First-principles data

KGdBeF6 (P21/m) by r2SCAN -> mean Bader basin volume (K) 19.3 Å³, mean Bader basin volume (Gd) 13.5 Å³, mean Bader basin volume (Be) 1.3 Å³, mean Bader basin volume (F) 14.5 Å³